crystal; symmetry; case; theory; result
Cu; Fm-3m; In-Pd pair (In on Cu's site and Pd on Cu's site), 108-site supercell, 4.41 Å apart, on lattice sites 4.37 Å apart, sharing 2 host neighbours; r²SCAN; "relaxation volume change ΔV_rel on pairing 0.1 Å³; greatest distance moved by a host atom 0.09 Å; partial charge on indium from Bader analysis 0.43 e; d_min(In-Cu) 2.60 Å; off-centre shift of indium relative to its lattice site 0.01 Å; partial charge on palladium from Bader analysis -0.41 e"
Al; Fm-3m; interstitial O paired with Cu substituting for Al, 108-site supercell, 3.33 Å apart, sharing 2 host neighbours, O beside 4 Al; r²SCAN; "relaxation volume change ΔV_rel on pairing 0.3 Å³; greatest distance moved by a host atom 0.15 Å; partial charge on copper from Bader analysis -0.86 e; d_min(Cu-Al) 2.76 Å; off-centre shift of copper relative to its lattice site 0.03 Å; partial charge on oxygen from Bader analysis -1.86 e"